First-principles data

r2SCAN+rVV10 predicts that the band of the antisymmetric N-C stretch of CH3 bonded to N (2 modes per cell) at the reacting site after the step N-H* + Hf(NMe2)4 → N-Hf(NMe2)3* + HNMe2 on (0001) surface of β-Si3N4 bearing 6.0 NH2 and 6.0 NH per square nanometer (cell covering 1.5 square nanometres) (remark: such values missed their lab check in r2SCAN+rVV10; the product may have lower forms) has a lowest harmonic normal-mode frequency within the band of 1166 cm-1 and a ν̃_harm of the band's highest-wavenumber component of 1173 cm-1.

r2SCAN+rVV10 gives the band of the Si-Cl stretch of Cl bonded to Si (2 modes per cell) at the reacting site after the step SiH2Cl2(g) → SiH2Cl* + Cl* (at two bonded surface atoms (bare Si and bare Ge)) on Si(110) with adsorbed H covering the rest of the surface (cell covering 1.3 square nanometres) (remark: the product may have lower forms) a lowest harmonic normal-mode frequency within the band of 510 cm-1, a ν̃_harm of the band's highest-wavenumber component of 540 cm-1, a harmonic wavenumber ν̃ probed by a surface-normal electric field of 539 cm-1 and a harmonic wavenumber for an electric field parallel to the surface of 526 cm-1.

r2SCAN+rVV10 predicts that the band of the symmetric Mo-C stretch of CH2 bonded to three Mo (mixed with the rock of CH2 bonded to three Mo; 2 modes per cell) at the reacting site after the step Me* → CH2* + H* (earlier: Me is adsorbed alone) on bare (110)-oriented Mo (cell covering 1.1 square nanometres) (remark: such values missed their lab check in r2SCAN+rVV10; the product may have lower forms) has a lowest harmonic normal-mode frequency within the band of 506 cm-1 and a ν̃_harm of the band's highest-wavenumber component of 532 cm-1.

r2SCAN+rVV10 gives the band of the O-H stretch of hydrogen-bonded OH bonded to Si (2 modes per cell) at the reacting site after the step Hf-O-H* + SiH(NMe2)3 → Hf-O-SiH(NMe2)2* + HNMe2 (earlier: HfCl4 binds at O-H and loses Cl as HCl, then H2O replaces the grafted group's Cl with OH, releasing HCl (three times)) on (101)-oriented alpha-cristobalite SiO2 with 4.9 Q3 Si-OH surface sites per nm² (cell covering 1.6 square nanometres) (remark: such values missed their lab check in r2SCAN+rVV10; the product may have lower forms) a lowest harmonic normal-mode frequency within the band of 3190 cm-1, a ν̃_harm of the band's highest-wavenumber component of 3211 cm-1, a harmonic wavenumber ν̃ probed by a surface-normal electric field of 3211 cm-1 and a harmonic wavenumber for an electric field parallel to the surface of 3190 cm-1.